Computed values

Crystal	Space group	System	Functional	Density of states N(E) averaged over approximately E_F ± 0.2 eV [states/eV per atom]
Tl3GaAlSb5	Imm2	+0.8% biaxial strain in the (010) plane	BLYP	0.070